DFT results

[DFT (r2SCAN)] silver cadmium aluminum telluride AgCdAlTe₃ (Cm, No. 8): electronic permittivity by r2SCAN = 7.70